DFT results

DFT (PBEsol) predicts that MgZn4S5 (I-4) has a conduction-band effective mass of 0.19 m0.